First-principles data

Formula	Symmetry	Case	Method	Remark	Formation energy with Fermi level at valence band top (charge +3) [eV]
4H-SiC	P63mc	Nb on C's site, on the 2a site with 4 Si neighbours at a mean 1.89 Å, in the growth that favours it most, with chemical potentials relative to the elements of -1.08 eV for Nb and -0.33 eV for C	r2SCAN with HSE06 band edges	not converged with the cell's size; an unsure finite-size correction; not checked against measurements	5.50